Simulation summary

Calculations on gaseous MoCl(CO)3⁺ (triplet, cation of: tricarbonylchloromolybdenum) with ωB97X-D3(BJ) yield a largest C–Mo–Cl bond angle of 160 °.